First-principles data

## Zn-Ge co-doped wurtzite AlN with 4.17% Zn and 4.17% Ge on the cation sites, stress-free, single Al44Zn2Ge2N48 special quasirandom structure, collective polarization reversal through the hexagonal-BN-like intermediate
r²SCAN+rVV10 results
mean anion shift relative to the cation sublattice: 1.189 angstrom
mean effective charge of an anion over its switching displacement: -2.97 e

## InGaZnO4 (space group P2/m), Al on Ga's site next to a vacancy of Zn, with its cations ordered, net spin 1 μB at charge -1 and 0 μB at charge -2
HISS results
remark: one charge is never the lowest (negative U); the carrier changes its orbital on the way; such barriers missed their lab check, and real ones can be far lower
classical activation energy for electron capture at charge -1, from the CC diagram: 0.10 eV
electron capture barrier from Marcus theory (initial charge state -1): 0.15 eV
Marcus-theory energy barrier to hole capture, initial charge -2: 0.01 eV